Computed values

formula  symmetry  system  theory  electronic density of states near the Fermi level (within about 0.4 eV) [states/eV per atom]  strain energy [meV per atom]  uniaxial tensile stress (negative in compression) [GPa]
Mo2S8TaTi  P-6m2, hexagonal  +1.6% uniaxial strain along [1-100], other dimensions held  rev-vdW-DF2  0.320  2.454  2.978